{"compound": "ScZrIr6 intermetallic", "space_group": "P4/mmm", "system": "193Ir Mössbauer resonance", "method": "r2SCAN", "mean isomer shift δ with respect to metallic iridium [mm/s]": 0.64}
{"compound": "lanthanum yttrium iridium germanide La2YIr4Ge3", "space_group": "P-4m2", "system": "193Ir Mössbauer resonance", "method": "r2SCAN", "mean isomer shift δ with respect to metallic iridium [mm/s]": 0.36}
{"compound": "CaIrGaSn intermetallic", "space_group": "Amm2", "system": "193Ir Mössbauer resonance", "method": "r2SCAN", "mean isomer shift δ with respect to metallic iridium [mm/s]": 0.35}
{"compound": "TiIrAl intermetallic", "space_group": "P-62m", "system": "193Ir Mössbauer resonance", "method": "r2SCAN", "mean isomer shift δ with respect to metallic iridium [mm/s]": 1.04}
{"compound": "MgHf2ZrIr4 intermetallic", "space_group": "R-3m", "system": "193Ir Mössbauer resonance", "method": "r2SCAN", "mean isomer shift δ with respect to metallic iridium [mm/s]": 1.09}
{"compound": "Fe3Ir4Al8 intermetallic", "space_group": "Pm-3m", "system": "193Ir Mössbauer resonance", "method": "r2SCAN", "mean isomer shift δ with respect to metallic iridium [mm/s]": 0.65}
{"compound": "strontium iridium carbide Sr4Ir3C5", "space_group": "C2/m", "system": "193Ir Mössbauer resonance", "method": "r2SCAN", "mean isomer shift δ with respect to metallic iridium [mm/s]": 0.62}
{"compound": "Sc3CoIr2 intermetallic", "space_group": "Cmmm", "system": "193Ir Mössbauer resonance", "method": "r2SCAN", "mean isomer shift δ with respect to metallic iridium [mm/s]": 1.39}
{"compound": "lanthanum iridium phosphide LaIr5P2", "space_group": "Immm", "system": "193Ir Mössbauer resonance", "method": "r2SCAN", "mean isomer shift δ with respect to metallic iridium [mm/s]": -0.42}
{"compound": "calcium iridium antimonide CaIr2Sb2", "space_group": "P4/nmm", "system": "193Ir Mössbauer resonance", "method": "r2SCAN", "mean isomer shift δ with respect to metallic iridium [mm/s]": -0.61}
{"compound": "Mg2NbIr5B2", "space_group": "P4/mbm", "system": "193Ir Mössbauer spectrum", "method": "r2SCAN", "mean isomer shift δ with respect to metallic iridium [mm/s]": 0.05}
{"compound": "aluminum iridium oxide AlIr2O6", "space_group": "P321", "system": "193Ir Mössbauer resonance", "method": "r2SCAN", "mean isomer shift δ with respect to metallic iridium [mm/s]": -0.76}
{"compound": "Mn4Ir7Ge6", "space_group": "Im-3m", "system": "193Ir Mössbauer spectrum", "method": "r2SCAN", "mean isomer shift δ with respect to metallic iridium [mm/s]": -0.42}
{"compound": "iridium telluride IrTe3", "space_group": "P2_1/c", "system": "193Ir Mössbauer resonance", "method": "r2SCAN+rVV10", "mean isomer shift δ with respect to metallic iridium [mm/s]": -0.52}
{"compound": "La2Ir3AuGa4 intermetallic", "space_group": "P-4m2", "system": "193Ir Mössbauer resonance", "method": "r2SCAN", "mean isomer shift δ with respect to metallic iridium [mm/s]": 0.64}
{"compound": "Mn2RuIr6", "space_group": "P-1", "system": "193Ir Mössbauer spectrum", "method": "r2SCAN", "mean isomer shift δ with respect to metallic iridium [mm/s]": 0.46}